MgCdAl4O8 (space group No. 216) was studied in HSE06 (remark: doubtful: it includes the strain energy of another functional's geometry), where its enthalpy of mixing ΔH_mix from the Fd-3m end members CdAl2O4 and MgAl2O4 equals 16.40 meV/atom.